| compound | symmetry | system | functional | net magnetic moment μ [μB per atom] |
|---|---|---|---|---|
| rhombohedral CoF6Rh (11-20) | R-3, no. 148 | 7.4 Å thin film | r2SCAN+rVV10 | 0.5 |